Calculated properties

Crystal	Case	Theory	Remark	Result
single iridium atom substituted into the rhodium lattice 5.2 Å beneath the (110) face	-	RPBE on rescaled rev-vdW-DF2 geometries	the same calculation in rev-vdW-DF2 missed its lab check on pure metals	E_sub (Ir replacing Rh, solid Ir and Rh as references) -0.06 eV
single tantalum atom substituted into the ruthenium lattice 2.3 Å beneath the (10-11) face	-	RPBE on rescaled rev-vdW-DF2 geometries	the same calculation in rev-vdW-DF2 missed its lab check on pure metals	E_sub (Ta replacing Ru, solid Ta and Ru as references) -1.02 eV; segregation energy ΔE_seg referenced to a like site 4.4 Å beneath the surface (negative values favour this site) -0.27 eV
substitutional Ag on a top-layer Ti site of the Si/Ti-terminated C54 TiSi2(131) surface	a < b < c setting	RPBE on rescaled rev-vdW-DF2 geometries	the same calculation in rev-vdW-DF2 missed its lab check on pure metals	E_sub (Ag replacing Ti, solid Ag and Ti as references) 1.00 eV; segregation energy ΔE_seg referenced to a like site 4.6 Å beneath the surface (negative values favour this site) -1.97 eV
Ru in place of one Ti atom 0.8 Å below the Si/Ti-terminated TiSi(210) surface	axes b < c < a	RPBE on rescaled rev-vdW-DF2 geometries	the same calculation in rev-vdW-DF2 missed its lab check on pure metals	E_sub (Ru replacing Ti, solid Ru and Ti as references) 0.68 eV; segregation energy ΔE_seg referenced to a like site 5.1 Å beneath the surface (negative values favour this site) -0.57 eV
single Cu-for-Si substitution in the surface plane of Ti5Si3(0001) with mixed Si/Ti termination	-	BEEF-vdW on rescaled rev-vdW-DF2 geometries	the same calculation in rev-vdW-DF2 missed its lab check on pure metals	E_sub (Cu replacing Si, solid Cu and Si as references) 1.83 eV; segregation energy ΔE_seg referenced to a like site 5.1 Å beneath the surface (negative values favour this site) -0.34 eV
Al in place of one W atom 1.5 Å below the W(100) surface	-	RPBE on rescaled rev-vdW-DF2 geometries	the same calculation in rev-vdW-DF2 missed its lab check on pure metals	E_sub (Al replacing W, solid Al and W as references) 0.40 eV; segregation energy ΔE_seg referenced to a like site 4.6 Å beneath the surface (negative values favour this site) -0.06 eV
H in place of one Mo atom 4.6 Å below the Mo/Si-terminated tetragonal MoSi2(110) surface	H sits at the side of the vacancy, whose formation is included	r²SCAN+rVV10 on rescaled rev-vdW-DF2 geometries	the same calculation in rev-vdW-DF2 missed its lab check on pure metals	ΔE_sub for H replacing Mo, gas-phase ½ H2 and solid Mo references 4.60 eV
one Ir atom filling a single W vacancy 1.2 Å beneath the Si-terminated (112) facet of tetragonal-phase WSi2	-	BEEF-vdW on rescaled rev-vdW-DF2 geometries	the same calculation in rev-vdW-DF2 missed its lab check on pure metals	E_sub (Ir replacing W, solid Ir and W as references) -0.60 eV; segregation energy ΔE_seg referenced to a like site 5.1 Å beneath the surface (negative values favour this site) -0.70 eV
Ni/Si-terminated NiSi(010) with one Ni atom 0.1 Å below the surface replaced by Ga	unit cell with b < a < c, Ga leaves the site during geometry optimization	rev-vdW-DF2	this method missed its lab check on pure metals	reaction energy for substituting Ga for Ni, consuming GaH3(g) and releasing 3/2 H2(g) and ferromagnetic Ni(s) -1.15 eV; segregation energy ΔE_seg referenced to a like site 5.0 Å beneath the surface (negative values favour this site) -2.10 eV
Au on Ru's site in amorphous Ru46W28N26	mean over sites	r2SCAN meta-GGA	not checked against measurements; a learned potential made the glass; only 2 sites gave a value	E_sub with μ_Au and μ_Ru set to the bulk elements 0.69 eV
Ti on Ta's site in amorphous Ta40W35Si25	mean over sites	r2SCAN meta-GGA	not checked against measurements; a learned potential made the glass; only 2 sites gave a value	E_sub with μ_Ti and μ_Ta set to the bulk elements -0.44 eV
Li substituted at the Ni position in non-crystalline Ni50Ta50	sample mean, one value per site	PBEsol on r²SCAN geometries	not checked against measurements; a learned potential made the glass; only 2 sites gave a value	E_sub with μ_Li and μ_Ni set to the bulk elements 1.37 eV
Ir in place of one Ti atom 2.2 Å below the TiN(100) surface	-	r²SCAN+rVV10 on rescaled rev-vdW-DF2 geometries	the same calculation in rev-vdW-DF2 missed its lab check on pure metals	E_sub (Ir replacing Ti, solid Ir and Ti as references) 6.64 eV; segregation energy ΔE_seg referenced to a like site 4.2 Å beneath the surface (negative values favour this site) -0.43 eV
NiAl(100) slab with one Br atom substituted at the Ni site 4.3 Å below its Al-terminated surface	-	r²SCAN+rVV10 on rescaled rev-vdW-DF2 geometries	the same calculation in rev-vdW-DF2 missed its lab check on pure metals; the clean slab may be magnetic; run without spin, though it may be magnetic	formation energy of substitutional Br on the Ni site, with μ_Br from gas-phase HBr − ½ H2 and μ_Ni from ferromagnetic bulk Ni 5.35 eV
Ir in place of one Ru atom 2.1 Å below the Al/Ru-terminated RuAl(110) surface	-	r²SCAN+rVV10 on rescaled rev-vdW-DF2 geometries	the same calculation in rev-vdW-DF2 missed its lab check on pure metals; the slab may have a lower magnetic state	E_sub (Ir replacing Ru, solid Ir and Ru as references) -0.87 eV; segregation energy ΔE_seg referenced to a like site 4.2 Å beneath the surface (negative values favour this site) 0.10 eV
substitutional Ir on one Al site 4.0 Å below the Al-terminated Al3Ti(110) surface	Ir does not stay on-site when relaxed	rev-vdW-DF2	this method missed its lab check on pure metals	E_sub (Ir replacing Al, solid Ir and Al as references) 0.28 eV